DFT results

When monoclinic As2 Ga3 P1 (No. 12) (C2/m order with 50% unlike pairs) is calculated with r²SCAN (remark: doubtful: it includes the strain energy of another functional's geometry), the E − E(C2/m order, 56% unlike pairs) is -4.473 meV per atom.